When Ge substituting for Cu at the Al-terminated θ-CuAl$_2$(001)/bilayer graphene coincidence interface (1 solute per 1.08 nm², 3:20 surface-cell coincidence, twist 15°, graphene strain 3.5% and -0.4%) is calculated with RPBE+D4 (remark: the same calculation in r2SCAN missed its lab check; an idealized interface, with no sites tried inside the graphene; its dispersion energy is unsure; its electronic state is unsure), the change in ideal work of separation per segregant atom, Rice-Wang thermodynamic model, segregant on the CuAl$_2$ fracture surface (negative if embrittling) is 0.04 eV.
When Mg segregated at the Σ3 (111)[1$\bar{1}$0] symmetric tilt grain boundary in fcc Rh (A = 0.75 nm² per solute) is calculated with r²SCAN (remark: only its sign was checked against measurements; the host has moments that may be an artifact), the Δ(2γ_int) per solute atom in the Rice-Wang model, solute at its most stable site on either fracture surface (negative = embrittling) is -0.55 eV and the change in work of separation per unit area (solute at its most stable site on either fracture surface) is -0.12 J m-2.
When Ti segregated to the Rh(111)/Ru(0001) coherent interface (solute coverage 1 atom per 0.75 nm², 1:1 coincidence cell, 0° rotation, Ru strained -0.6% and -0.6%) is calculated with RPBE (remark: the same calculation in r2SCAN missed its lab check; an idealized interface, with no sites tried inside the Ru; the conductor would break within itself first), the change in ideal work of separation per segregant atom, Rice-Wang thermodynamic model, segregant on the Rh fracture surface (negative if embrittling) is -0.50 eV.
We ran GGA-PBEsol on Ni substituting for Ti at the (131) twin boundary in C54 TiSi2 (one solute atom per 0.73 nm², with a the shortest axis and c the longest) (remark: not checked against measurements) and found that its Δ(2γ_int) per solute atom in the Rice-Wang model, solute in the as-cleaved position (negative = embrittling) is -0.42 eV.
When Co at the coincidence interface of Ir(111) with N-terminated wurtzite AlN(000-1) (one solute atom per 0.77 nm², matched at 4:3 surface cells, rotated by 30°, AlN strained by 1% and 1%) is calculated with GGA-PBEsol (remark: the same calculation in r2SCAN missed its lab check; an idealized interface, with no sites tried inside the AlN; the fracture surfaces are metastable; includes a transfer of charge that parted faces wouldn't have), the change in ideal work of separation per segregant atom, Rice-Wang thermodynamic model, segregant on the AlN fracture surface (negative if embrittling) is -0.38 eV.
When interstitial F at the metastable form of the coincidence interface of C54 TiSi2(001) with N-terminated TiN(111) (one solute per 1.38 nm² of interface, 7:19 surface-cell match, rotation angle 4.2°, TiN under -3.1% and -3.6% in-plane strain, a shortest, c longest) is calculated with GGA-PBEsol (remark: the same calculation in r2SCAN missed its lab check; an idealized interface, with no sites tried inside the TiN; the clean interface may be only metastable; the fracture surfaces are metastable; the conductor would break within itself first), the change in ideal work of separation per segregant atom, Rice-Wang thermodynamic model, segregant on the TiN fracture surface (negative if embrittling) is -0.64 eV.
When P on Al sites at the coincidence-matched interface of Si-terminated 3C-SiC(111) with Al$_3$Sc(111) (1 solute per 1.16 nm², 4:13 surface unit cell match, twist angle 13.9°, SiC strain 4.1% and 4.1%) is calculated with RPBE (remark: the same calculation in r2SCAN missed its lab check; an idealized interface, with no sites tried inside the SiC; the conductor would break within itself first; includes a transfer of charge that parted faces wouldn't have), the change in ideal work of separation per segregant atom, Rice-Wang thermodynamic model, segregant on the SiC fracture surface (negative if embrittling) is -0.17 eV.
We ran r²SCAN on titanium substituted for nickel at the Σ11 (113)[1$\bar{1}$0] symmetrical tilt grain boundary in fluorite-structured NiSi$_2$ (A = 0.72 nm² per solute) (remark: not checked against measurements; the cut leaves faces that lie above the crystal's plain ones) and found that its Δ(2γ_int) per solute atom in the Rice-Wang model, solute at its most stable site on either fracture surface (negative = embrittling) is -0.49 eV, its change in work of separation per unit area (solute at its most stable site on either fracture surface) is -0.11 J m-2 and its free-surface segregation energy from its most stable form, off the lattice sites beside an empty Ni site, in bulk NiSi2 (negative if bound) (solute at its most stable site on either fracture surface) is -1.44 eV.
When Mn at the [001] Σ13 (510) symmetric tilt grain boundary in bcc Mo (A = 0.76 nm² per solute) is calculated with r²SCAN (remark: only its sign was checked against measurements), the Δ(2γ_int) per solute atom in the Rice-Wang model, solute at its most stable site on either fracture surface (negative = embrittling) is -0.98 eV and the change in work of separation per unit area (solute at its most stable site on either fracture surface) is -0.21 J m-2.
When Cu substituting for Co at the coincidence interface of Si-terminated CoSi2(111) with bcc Ta(110) (solute coverage 1 atom per 1.22 nm², 5:8 coincidence cell, 24.7° rotation, Ta strained 0.5% and -1.5%) is calculated with RPBE (remark: the same calculation in r2SCAN missed its lab check; an idealized interface, with no sites tried inside the Ta; the conductor would break within itself first), the change in ideal work of separation per segregant atom, Rice-Wang thermodynamic model, segregant on the CoSi$_2$ fracture surface (negative if embrittling) is -0.52 eV.
We ran RPBE on Cl replacing Ir at the coincidence interface of IrAl(110) with O-terminated α-quartz SiO$_2$(0001) (1 solute per 1.27 nm², 10:6 surface unit cell match, twist angle 0°, SiO$_2$ strain 1.4% and -0.6%) (remark: the same calculation in r2SCAN missed its lab check; an idealized interface, with no sites tried inside the SiO2; the partner has distorted; the fracture surfaces are metastable; a lower, rearranged form isn't counted; the conductor would break within itself first; the bare oxygen-rich face may have a lower form) and found that its change in ideal work of separation per segregant atom, Rice-Wang thermodynamic model, segregant on the IrAl fracture surface (negative if embrittling) is -1.95 eV.
We ran RPBE on Si substituting for Al at the coincidence θ-CuAl$_2$–TaN interface (Al-terminated CuAl$_2$(001), Ta-terminated WC-type TaN(0001)) (1 solute per 1.08 nm², 3:15 surface unit cell match, twist angle 15°, TaN strain 0.1% and -3.7%) (remark: the same calculation in r2SCAN missed its lab check; an idealized interface, with no sites tried inside the TaN; may depend strongly on the coverage; the conductor would break within itself first; the fracture surfaces are metastable) and found that its change in ideal work of separation per segregant atom, Rice-Wang thermodynamic model, segregant on the TaN fracture surface (negative if embrittling) is -0.63 eV.
We ran r²SCAN on F at the Cu(111)/Ta$_2$N(0001) coincidence interface (trigonal Ta$_2$N, Ta-terminated) (1 solute per 0.72 nm², 13:9 surface unit cell match, twist angle 13.9°, Ta$_2$N strain -1.2% and -1.2%) (remark: this method missed its lab check; an idealized interface, with no sites tried inside the Ta2N; the conductor would break within itself first) and found that its change in ideal work of separation per segregant atom, Rice-Wang thermodynamic model, segregant on the Ta$_2$N fracture surface (negative if embrittling) is -2.81 eV and its ΔW$_{sep}$/A, solute on the Ta$_2$N fracture surface is -0.63 J m-2.
When Mg substituting for Al at the (211) twin boundary in θ-CuAl$_2$ (A = 0.74 nm² per solute) is calculated with RPBE (remark: not checked against measurements), the Δ(2γ_int) per solute atom in the Rice-Wang model, solute in the as-cleaved position (negative = embrittling) is -0.05 eV.
When interstitial F at the IrAl(110)/Ta-terminated WC-type TaN(0001) interface (1 solute per 1.14 nm², 9:16 surface unit cell match, twist angle 5.9°, TaN strain -0.4% and -4.2%) is calculated with r²SCAN (remark: this method missed its lab check; an idealized interface, with no sites tried inside the TaN; the host has moments that may be an artifact; the conductor would break within itself first), the change in ideal work of separation per segregant atom, Rice-Wang thermodynamic model, segregant on the TaN fracture surface (negative if embrittling) is -3.97 eV and the ΔW$_{sep}$/A, solute on the TaN fracture surface is -0.56 J m-2.
We ran GGA-PBEsol on Mn at the Ir(111)/3C-SiC(111) coincidence interface with Si-terminated SiC (1 solute per 0.77 nm², 4:3 surface unit cell match, twist angle 30°, SiC strain 1.9% and 1.9%) (remark: the same calculation in r2SCAN missed its lab check; an idealized interface, with no sites tried inside the SiC; the conductor would break within itself first; includes a transfer of charge that parted faces wouldn't have) and found that its change in ideal work of separation per segregant atom, Rice-Wang thermodynamic model, segregant on the SiC fracture surface (negative if embrittling) is 1.02 eV.
When Zr substituting for Hf at the (011) twin boundary in monoclinic HfO2 (charge 0, one solute atom per 1.13 nm²) is calculated with r²SCAN (remark: not checked against measurements; the cut leaves faces that lie above the crystal's plain ones), the Δ(2γ_int) per solute atom in the Rice-Wang model, solute at its most stable site on either fracture surface (negative = embrittling) is -0.13 eV, the change in work of separation per unit area (solute at its most stable site on either fracture surface) is -0.02 J m-2 and the E(solute at its most stable site on either fracture surface) − E(solute substituted in bulk HfO$_2$) is -0.21 eV.
When Cu substituting for Al at the coincidence interface of NiAl(110) with bcc Ta(110) (one solute atom per 0.70 nm², matched at 2:3 surface cells, rotated by 0°, Ta strained by 0.1% and 0.1%) is calculated with r²SCAN (remark: this method missed its lab check; an idealized interface, with no sites tried inside the Ta; the conductor would break within itself first), the change in ideal work of separation per segregant atom, Rice-Wang thermodynamic model, segregant on the NiAl fracture surface (negative if embrittling) is 0.22 eV and the ΔW$_{sep}$/A, solute on the NiAl fracture surface is 0.05 J m-2.
We ran GGA-PBEsol on Au at the Σ3 (111)[1-10] symmetric tilt grain boundary in fcc Cu (one solute atom per 0.66 nm²) (remark: only its sign in r2SCAN was checked against measurements) and found that its Δ(2γ_int) per solute atom in the Rice-Wang model, solute at its most stable site on either fracture surface (negative = embrittling) is -0.58 eV.
We ran r²SCAN on W at the Rh(111)/N-terminated wurtzite AlN(000$\bar{1}$) coincidence interface (1 solute per 0.75 nm², 4:3 surface unit cell match, twist angle 30°, AlN strain -0.1% and -0.1%) (remark: this method missed its lab check; an idealized interface, with no sites tried inside the AlN; includes a transfer of charge that parted faces wouldn't have) and found that its change in ideal work of separation per segregant atom, Rice-Wang thermodynamic model, segregant on the AlN fracture surface (negative if embrittling) is -0.16 eV and its ΔW$_{sep}$/A, solute on the AlN fracture surface is -0.03 J m-2.
When platinum at the coincidence-lattice interface of molybdenum (110) with the (0001) face of β-phase Si$_3$N$_4$ (1 solute per 1.05 nm², 15:2 surface unit cell match, twist angle 19.5°, Si$_3$N$_4$ strain 3.6% and 1.5%) is calculated with r²SCAN (remark: this method missed its lab check; an idealized interface, with no sites tried inside the Si3N4; the fracture surfaces are metastable), the change in ideal work of separation per segregant atom, Rice-Wang thermodynamic model, segregant on the Mo fracture surface (negative if embrittling) is 0.68 eV and the change in work of separation per unit area (solute on the Mo fracture surface) is 0.10 J m-2.
When Sb substituting for Si at the coincidence interface of tetragonal MoSi2(110) with Ta-terminated WC-type TaN(0001) (one solute atom per 0.71 nm², matched at 4:9 surface cells, rotated by 0.1°, TaN strained by 2.8% and 2.5%) is calculated with r²SCAN (remark: this method missed its lab check; an idealized interface, with no sites tried inside the TaN; the host has moments that may be an artifact; the conductor would break within itself first), the change in ideal work of separation per segregant atom, Rice-Wang thermodynamic model, segregant on the TaN fracture surface (negative if embrittling) is -3.37 eV and the ΔW$_{sep}$/A, solute on the TaN fracture surface is -0.76 J m-2.
We ran GGA-PBEsol on an Ti atom replacing Si at the coincident-lattice interface between tetragonal MoSi$_2$(110) and the Si-terminated (111) face of 3C-SiC (1 solute per 0.71 nm², 4:9 surface unit cell match, twist angle 0.1°, SiC strain -2% and -2.3%) (remark: the same calculation in r2SCAN missed its lab check; an idealized interface, with no sites tried inside the SiC; includes a transfer of charge that parted faces wouldn't have) and found that its change in ideal work of separation per segregant atom, Rice-Wang thermodynamic model, segregant on the SiC fracture surface (negative if embrittling) is 2.19 eV.
When RhAl (CsCl prototype), Σ5 (310)[001] symmetric tilt GB, Ni on Rh site (A = 0.84 nm² per solute) is calculated with RPBE (remark: not checked against measurements), the Δ(2γ_int) per solute atom in the Rice-Wang model, solute at its most stable site on either fracture surface (negative = embrittling) is 0.16 eV.
We ran RPBE on Ge at the (10$\bar{1}$2)[1$\bar{2}$10] symmetric tilt grain boundary of hcp Ru (A = 0.69 nm² per solute) (remark: only its sign in r2SCAN was checked against measurements) and found that its Δ(2γ_int) per solute atom in the Rice-Wang model, solute in the as-cleaved position (negative = embrittling) is -0.55 eV.
When C at the coherent interface of Cu(111) with two sheets of h-BN (one solute atom per 0.66 nm², matched at 1:1 surface cells, rotated by 0°, BN strained by 0.7% and 0.7%) is calculated with rev-vdW-DF2 (remark: the same calculation in r2SCAN missed its lab check; an idealized interface, with no sites tried inside the BN; includes a transfer of charge that parted faces wouldn't have), the change in ideal work of separation per segregant atom, Rice-Wang thermodynamic model, segregant on the BN fracture surface (negative if embrittling) is 4.22 eV.
We ran r²SCAN on Co at the coincidence interface of Cu(111) with Ti(0001) (one solute atom per 0.66 nm², matched at 4:3 surface cells, rotated by 30°, Ti strained by -0.6% and -0.6%) (remark: this method missed its lab check; an idealized interface, with no sites tried inside the Ti; the conductor would break within itself first) and found that its change in ideal work of separation per segregant atom, Rice-Wang thermodynamic model, segregant on the Ti fracture surface (negative if embrittling) is 0.04 eV and its change in work of separation per unit area (solute on the Ti fracture surface) is 0.01 J m-2.
We ran r²SCAN on interfacial Pt at coincident Mo(110)/TiN(001) (1 solute per 0.84 nm², 12:10 surface unit cell match, twist angle 26.2°, TiN strain -1.9% and -4.1%) (remark: this method missed its lab check; an idealized interface, with no sites tried inside the TiN; the fracture surfaces are metastable) and found that its change in ideal work of separation per segregant atom, Rice-Wang thermodynamic model, segregant on the Mo fracture surface (negative if embrittling) is -0.74 eV and its change in work of separation per unit area (solute on the Mo fracture surface) is -0.14 J m-2.
We ran GGA-PBEsol on Mn at the Ru(0001)/N-terminated wurtzite AlN(000$\bar{1}$) coincidence interface (1 solute per 0.76 nm², 4:3 surface unit cell match, twist angle 30°, AlN strain 0.5% and 0.5%) (remark: the same calculation in r2SCAN missed its lab check; an idealized interface, with no sites tried inside the AlN) and found that its change in ideal work of separation per segregant atom, Rice-Wang thermodynamic model, segregant on the Ru fracture surface (negative if embrittling) is 0.20 eV.
We ran RPBE on Mo segregant at the N-terminated Rh(111)/WC-type TaN(0001) coincidence interface (1 solute per 1.00 nm², 16:13 surface unit cell match, twist angle 13.9°, TaN strain 1.5% and 1.5%) (remark: the same calculation in r2SCAN missed its lab check; an idealized interface, with no sites tried inside the TaN; the fracture surfaces are metastable) and found that its change in ideal work of separation per segregant atom, Rice-Wang thermodynamic model, segregant on the TaN fracture surface (negative if embrittling) is 0.53 eV.
When F segregant at the N-terminated Ir(111)/WC-type TaN(0001) coincidence interface (1 solute per 1.02 nm², 16:13 surface unit cell match, twist angle 13.9°, TaN strain 2.7% and 2.7%) is calculated with r²SCAN (remark: this method missed its lab check; an idealized interface, with no sites tried inside the TaN; the fracture surfaces are metastable; the host has moments that may be an artifact), the change in ideal work of separation per segregant atom, Rice-Wang thermodynamic model, segregant on the Ir fracture surface (negative if embrittling) is -1.09 eV and the change in work of separation per unit area (solute on the Ir fracture surface) is -0.17 J m-2.
We ran GGA-PBEsol on Si substituting for Ru at the coincidence interface of RuAl(110) with Ti(0001) (one solute atom per 1.26 nm², matched at 10:18 surface cells, rotated by 5.3°, Ti strained by -2.2% and -4.2%) (remark: the same calculation in r2SCAN missed its lab check; an idealized interface, with no sites tried inside the Ti; the conductor would break within itself first) and found that its change in ideal work of separation per segregant atom, Rice-Wang thermodynamic model, segregant on the RuAl fracture surface (negative if embrittling) is -1.41 eV.